MACE-MPA-0 (machine-learned potential) predicts that HfIn3N4 (Pm-3m, cubic) (+1.6% biaxial strain in the (110) plane) (remark: without LO-TO splitting) has a top optical phonon of 405 cm-1.